Simulation summary

| Compound | Space group | Functional | Formation enthalpy [eV/atom] |
|---|---|---|---|
| NiPdTi₂Si₄ | Pm, monoclinic | PET-OMat-S (machine-learned potential) | -0.44 |